DFT results

DFT-HSE06 run on HfTi2GeO8 (Immm) finished: calculated direct gap E_g,dir = 3.516 eV
EAM (force field) run on AuAg5 (P4/mmm), (110) surface, 4.1 Å film finished: surface energy γ = 1.01 J/m^2
DFT (LDA) run on HfPtGe (P-62m) finished: calculated band-gap energy = 0.00 eV
DFT-r2SCAN run on Cd2InO6Sb (No. 146), neutral native O interstitial, 30-site supercell, all Δμ = 0 relative to the elemental phases finished: ΔE_f = 1.76 eV
vdW-DF2 run on Cu2MnO5 (No. 12), neutral Mn antisite on the Cu site (4-fold site), 32-site supercell, all Δμ = 0 relative to the elemental phases (remark: doubtful: it includes the strain energy of another functional's geometry) finished: ΔE_f = -3.25 eV
GAM run on AgNbSe3(100) slab (No. 63), slab thickness = 6.9 Å finished: IP = 5.25 eV
DFT-PBEsol run on Al2FeMn (No. 123), neutral Al antisite on the Mn site, 32-site supercell, all Δμ = 0 relative to the elemental phases (remark: doubtful: the cells may be in different spin or electronic states, so their differences needn't come from the stated change) finished: ΔE_f = 0.45 eV
DFT-HSE06 run on AgSn5Sb4 (I4/mmm), (100) surface, 9.0 Å film (remark: doubtful: it includes the strain energy of another functional's geometry) finished: surface energy γ = 0.34 J/m^2
DFT-HSE06 run on Al2CuSe4(101) slab (No. 121), slab thickness = 9.5 Å (remark: doubtful: it includes the strain energy of another functional's geometry) finished: surface energy γ = 0.58 J/m^2
DFT-r2SCAN run on CdS3SeZn3 (No. 156), substitutional Hg on the Cd site (next to 4 S), substitution level 1/8 finished: lattice constant a = 3.925 Å, c lattice constant = 26.04 Å, average distance from the impurity site to the 4 nearest atoms = 2.525 Å, lattice volume change on a per-atom basis = 0.067 %
DFT-HSE06 run on La2FeAlO6 (I4/m), (100) surface, 10.8 Å film (remark: not the ground state) finished: surface energy γ = 1.09 J/m^2
DFT-r2SCAN run on GaInP2 (No. 65) finished: θ_D from the mean sound velocity = 317.6 K
DFT-r2SCAN run on Ba2O4Sc(001) slab (No. 139), slab thickness = 13.2 Å finished: density of electronic states g(E) within roughly 0.2 eV on either side of the Fermi level = 1.220 states/eV per atom
r2SCAN+SOC run on orthorhombic PtSi (Pnma) finished: density of electronic states g(E) within roughly 0.2 eV on either side of the Fermi level = 0.221 states/eV per atom
DFT-HSE06 run on CdK4PbSnZn (No. 8) (remark: doubtful: it includes the strain energy of another functional's geometry) finished: K4Zn2PbSn–K4Cd2PbSn mixing energy (Amm2 endmembers as reference) = 0.081 meV per atom
DFT-HSE06 run on Ge3Si2 (No. 44), neutral Ge vacancy (site 3 of 6), 30-atom simulation cell finished: calculated largest gap near E_F = 0.229 eV, calculated energy separation between the highest filled and lowest empty states = 0.000 eV [expt.: Si0.4Ge0.6 (alloy, amorphous): optical gap = 1.53 eV (film, hydrogenated (about 10 at.% H), E04 gap (absorption 10^4 cm-1), photothermal deflection spectroscopy)]